Ca2Sr2As2S in I4/mmm
functional: r2SCAN-L
formation energy: -1.45 eV/atom

Cs3OI in Pm-3m
functional: N12
formation energy: -1.10 eV/atom

delta-Al3Pd2
functional: WC
formation energy: -0.79 eV/atom

GaLa3Sc4O12 in P-1
functional: PBEsol
formation energy: -3.16 eV/atom